Simulation summary

PBEsol gives orthorhombic Ca3GeS4 (Pmm2, #25) a volume of 21.8 Å³ per atom. r2SCAN+D3(BJ)-ATM predicts that orthorhombic SrTiSi2O7 (Cmcm, #63) (uniaxial [001] strain of +1.5%) has a volume of 12.4 Å³ per atom. HSE06 gives monoclinic CrIr3 (P2/m, #10) (remark: not the ground state) a volume of 13.9 Å³ per atom. r2SCAN gives Ga2Al2As3Sb (Amm2) a volume of 24.4 Å³ per atom.